Calculated properties

beta-Si3N4 in P63/m, Ti on Si's site next to interstitial H, charge -1, Cs symmetry, local vibrational mode: the 8th highest of 8, mostly of atoms other than the defect's H, in a phonon gap by r²SCAN (remark: may lie within the host's longitudinal optical band) => kinetic energy fraction of the mode localized on the smaller contributor of the 2 Si neighbors at 1.78 Å from the defect H 0.04
monoclinic HfO2 in P21/c, interstitial H next to interstitial N, charge +2, C1 symmetry, local vibrational mode: the 4th highest of 4 by r²SCAN (remark: the structure may be metastable in r2SCAN) => kinetic energy distribution (KED) fraction for the N atom in the defect 0.58, fractional contribution to the kinetic energy of the mode from one oxygen atom located 1.43 Å from the defect nitrogen 0.21, fractional contribution to the kinetic energy of the mode from one oxygen atom located 1.44 Å from the defect nitrogen 0.18
wurtzite GaN in P6$_3$mc, Si$_{Ga}$-H$_{i}$, charge 0, Cs symmetry, local vibrational mode: the 4th highest of 11 by r²SCAN (remark: may lie within the host's longitudinal optical band) => KE(N)/KE(mode) for N at 1.82 Å from defect Si (maximum over 3 such atoms) 0.32, kinetic energy distribution (KED) fraction for the Si atom in the defect 0.20, proportion of the vibrational mode's kinetic energy carried by an N neighbour 1.82 Å away from the Si of the defect (2nd greatest share of 3 such neighbours) 0.08, kinetic energy distribution (KED) fraction for the 3rd most contributing of 3 N atoms located 1.82 Å from the defect Si 0.04, kinetic energy distribution (KED) fraction for one nitrogen atom in the vicinity of the defect 0.03, tilt of the defect Si atom's oscillation direction away from the c-axis 52 deg
diamond cubic Si, Pt$_{Si}$-O$_{i}$, charge +1, Cs symmetry, local vibrational mode: the 2nd highest of 2, mostly of atoms other than the defect's O by r²SCAN => fractional contribution to the mode kinetic energy from a Si neighbour 1.62 Å away from the O of the defect 0.51, fractional contribution to the mode kinetic energy from a Si neighbour 1.61 Å away from the O of the defect 0.44
4H-SiC in P63mc, As on Si's site next to Mg on Si's site, 4H polytype, charge +1, Cs symmetry, local vibrational mode: the 2nd highest of 4, mostly of atoms other than the defect's Mg, in a phonon gap by r²SCAN => fractional contribution to the mode kinetic energy from a C neighbour 2.09 Å away from the Mg of the defect 0.56, kinetic energy distribution (KED) fraction for one silicon atom in the vicinity of the defect 0.07, kinetic energy distribution (KED) fraction for the Mg atom in the defect 0.05
2H-MoS$_2$ in P6$_3$/mmc, Cl$_{S}$-H$_{i}$, 2H polytype, at the measured lattice, charge 0, Cs symmetry, local vibrational mode: the 4th highest of 5, mostly of atoms other than the defect's H, in a phonon gap by r²SCAN => fractional contribution to the mode kinetic energy from a Cl neighbour 1.86 Å away from the H of the defect 0.60, kinetic energy distribution (KED) fraction for one molybdenum atom in the vicinity of the defect 0.07, fractional contribution to the mode kinetic energy from a Mo neighbour 1.62 Å away from the H of the defect 0.05
alpha-quartz SiO2 in P3221, C on Si's site next to P on Si's site, charge +1, C1 symmetry, local vibrational mode: the highest of 4 by r²SCAN => kinetic energy distribution (KED) fraction for the C atom in the defect 0.67, fractional contribution to the kinetic energy of the mode from one oxygen atom located 1.27 Å from the defect carbon 0.20, fractional contribution to the kinetic energy of the mode from one oxygen atom located 1.28 Å from the defect carbon 0.08, tilt of the defect C atom's oscillation direction away from the c-axis 53 deg
zinc-blende SiGe, H$_{i}$, an ordered alloy, charge -1, C3v symmetry, local vibrational mode: the highest of 3, mainly a stretch of Si-H by r²SCAN => kinetic energy distribution (KED) fraction for the H atom in the defect 0.98, tilt of the defect H atom's oscillation direction away from ⟨111⟩ 0 deg
bixbyite In2O3 in Ia-3, vacancy of In next to interstitial H, charge -2, C1 symmetry, local vibrational mode: the highest of 3, mainly a stretch of O-H by r²SCAN => kinetic energy distribution (KED) fraction for the H atom in the defect 0.94, fractional contribution to the kinetic energy of the mode from one oxygen atom located 0.99 Å from the defect hydrogen 0.06, tilt of the defect H atom's oscillation direction away from ⟨111⟩ 12 deg
α-Al$_2$O$_3$ in R-3c, H$_{i}$-H$_{i}$, charge +2, C1 symmetry, local vibrational mode: the highest of 6, mainly a stretch of O-H by r²SCAN => modal KE fraction on the other defect H 0.93, fractional contribution to the kinetic energy of the mode from one oxygen atom located 0.99 Å from the defect hydrogen 0.06, tilt of the oscillation direction away from the c-axis for the other H atom of the defect complex 37 deg